Within EAM (force field), TiWCo4 (space group No. 216) (ε_biax = +2.25% in the (111) plane, all other strains zero) is found to have an energy relative to the unstrained cell of 17.14 meV/atom and a mean in-plane stress, positive in tension of 8.864 GPa. Within SevenNet-0 (machine-learned potential), a two-dimensional (2D) nanosheet of PdTaNbS6 (under an in-plane biaxial strain of +4%) is found to have an energy relative to the unstrained cell of 28.25 meV/atom and a mean in-plane stress, positive in tension of 3.172 N/m. Within r²SCAN, YInAlGaO6 (space group No. 146) (+1% biaxial strain parallel to (0001)) is found to have an energy relative to the unstrained cell of 2.933 meV/atom and a mean in-plane stress, positive in tension of 4.380 GPa. Within PET-MAD-S 1.6 (machine-learned potential), Pb4SeTe3 (space group No. 166) (+3% uniaxial strain parallel to [11-20]) is found to have an energy relative to the unstrained cell of 3.217 meV/atom and a uniaxial stress, positive in tension of 1.058 GPa. Within r²SCAN, SnSi5C4Ge2 (space group No. 8) (ε_biax = +2.25% in the (010) plane, all other strains zero) (remark: doubtful) is found to have an energy relative to the unstrained cell of 15.57 meV/atom. Hf2S3O (space group No. 4) (-2.4% biaxial strain parallel to (001)) was studied in PET-MAD-S 1.6 (machine-learned potential), where its energy relative to the unstrained cell equals 13.05 meV/atom and its mean in-plane stress, positive in tension equals -4.710 GPa. Ni4GeSi (space group No. 59) (-1.6% uniaxial strain parallel to [010]) was studied in MACE-MPA-0 (machine-learned potential), where its energy relative to the unstrained cell equals 2.556 meV/atom and its uniaxial stress, positive in tension equals -4.584 GPa. Within PET-OMat-S (machine-learned potential), FeCoB2 (space group No. 11) (-1% biaxial strain parallel to (100)) is found to have an energy relative to the unstrained cell of 2.550 meV/atom and a mean in-plane stress, positive in tension of -5.222 GPa. CaBe2Ge2-type ThNi2P2 (ε_biax = +2.25% in the (100) plane, all other strains zero) was studied in SevenNet-l3i5 (machine-learned potential), where its energy relative to the unstrained cell equals 17.01 meV/atom and its mean in-plane stress, positive in tension equals 7.549 GPa. Within vdW-DF-C09, CsBa2AsCl2 (space group P-6m2) (+2.25% uniaxial strain along [11-20]) is found to have an energy relative to the unstrained cell of 1.448 meV/atom and a uniaxial stress, positive in tension of 0.565 GPa. Within GGA-PBEsol, Cd3SeTe2 (space group No. 156) (+2% [0001] uniaxial strain, lateral dimensions fixed) is found to have an energy relative to the unstrained cell of 2.864 meV/atom and a uniaxial stress, positive in tension of 1.429 GPa. Within PET-OMat-S (machine-learned potential), HfZr3Se8 (space group No. 12) (applied [100]–[010] shear of +5.4%) is found to have an energy relative to the unstrained cell of 12.59 meV/atom and a shear stress of 2.865 GPa. Within GGA-PBEsol, KLaSn2O6 (space group No. 123) (+3% biaxial strain parallel to (001)) is found to have an energy relative to the unstrained cell of 21.43 meV/atom and a mean in-plane stress, positive in tension of 8.357 GPa. Cs2LiCoF6 (space group No. 166) (+2% biaxial strain parallel to (0001)) was studied in SevenNet-0 (machine-learned potential), where its energy relative to the unstrained cell equals 2.093 meV/atom and its mean in-plane stress, positive in tension equals 1.024 GPa. CoSbS (space group No. 198) (-0.5% uniaxial strain parallel to [001]) was studied in PET-OMAD-S (machine-learned potential), where its energy relative to the unstrained cell equals 0.311 meV/atom and its uniaxial stress, positive in tension equals -1.249 GPa. β-BiI (+3% uniaxial strain parallel to [100]) was studied in PET-OMat-S+D3(BJ) (machine-learned potential), where its energy relative to the unstrained cell equals 1.377 meV/atom and its uniaxial stress, positive in tension equals 0.370 GPa. Within r²SCAN, Nb3Ir (space group No. 223) (+2.4% biaxial strain parallel to (001)) is found to have an energy relative to the unstrained cell of 27.74 meV/atom and a mean in-plane stress, positive in tension of 10.79 GPa. Within LDA, Ge2SeTe (space group No. 8) (+1% biaxial strain parallel to (010)) is found to have an energy relative to the unstrained cell of 1.458 meV/atom and a mean in-plane stress, positive in tension of 0.964 GPa. Within PET-OMat-S (machine-learned potential), Ga3As2Sb (space group No. 44) (-0.75% biaxial strain parallel to (001)) is found to have an energy relative to the unstrained cell of 0.886 meV/atom and a mean in-plane stress, positive in tension of -0.724 GPa. Within MACE-MPA-0+D3(BJ) (machine-learned potential), HfZrCl8 (space group P2) (-1% biaxial strain in the (100) plane) is found to have an energy relative to the unstrained cell of 0.454 meV/atom and a mean in-plane stress, positive in tension of -0.262 GPa. NiCu9 (space group P-6m2) (+1% uniaxial strain along [11-20]) was studied in GGA-PBEsol (remark: doubtful), where its energy relative to the unstrained cell equals 0.695 meV/atom. Within PBE+D3(BJ), WSSe (space group No. 164) (+1.5% [11-20] uniaxial strain, lateral dimensions fixed) is found to have an energy relative to the unstrained cell of 2.833 meV/atom and a uniaxial stress, positive in tension of 3.246 GPa. Within PET-OMat-S (machine-learned potential), ScNbO4 (space group No. 31) (-3% uniaxial strain parallel to [001]) is found to have an energy relative to the unstrained cell of 7.050 meV/atom and a uniaxial stress, positive in tension of -6.235 GPa. In4PAs3 (space group P-43m) (-0.8% uniaxial strain along [111]) was studied in r²SCAN, where its energy relative to the unstrained cell equals 0.567 meV/atom and its uniaxial stress, positive in tension equals -0.792 GPa. tetragonal LiInO2 (+1% uniaxial strain parallel to [001]) was studied in GGA-PBE, where its energy relative to the unstrained cell equals 0.199 meV/atom and its uniaxial stress, positive in tension equals 0.505 GPa. Within r²SCAN, a two-dimensional (2D) nanosheet of WS2 (under an in-plane biaxial strain of +2%) is found to have an energy relative to the unstrained cell of 12.92 meV/atom and a mean in-plane stress, positive in tension of 3.562 N/m. Within PBE+D3(BJ), Nb2SSe3 (space group No. 187) (ε_biax = +1.5% in the (0001) plane, all other strains zero) is found to have an energy relative to the unstrained cell of 5.916 meV/atom and a mean in-plane stress, positive in tension of 2.916 GPa. Ge3Si5 (space group No. 8) (-1.5% biaxial strain parallel to (100)) was studied in Tersoff (force field), where its energy relative to the unstrained cell equals 5.437 meV/atom and its mean in-plane stress, positive in tension equals -2.655 GPa. tetragonal CaTiO3 (space group No. 140) (+0.75% uniaxial strain parallel to [100]) was studied in PET-MAD-S 1.6 (machine-learned potential), where its energy relative to the unstrained cell equals 0.498 meV/atom and its uniaxial stress, positive in tension equals 1.866 GPa. A two-dimensional (2D) nanosheet of ZrSnSSe3 (εxx = +3.6%, other strain components zero, x ∥ shortest lattice vector) was studied in vdW-DF-C09, where its energy relative to the unstrained cell equals 9.408 meV/atom and its uniaxial stress, positive in tension equals 1.878 N/m. Pd5In3 (space group No. 55) (+0.5% biaxial strain parallel to (010)) was studied in PET-OMat-S (machine-learned potential), where its energy relative to the unstrained cell equals 0.499 meV/atom and its mean in-plane stress, positive in tension equals 0.911 GPa. La2ScAlO6 (space group R-3) (-0.8% biaxial strain in the (0001) plane) was studied in GGA-PBEsol, where its energy relative to the unstrained cell equals 1.971 meV/atom and its mean in-plane stress, positive in tension equals -3.070 GPa.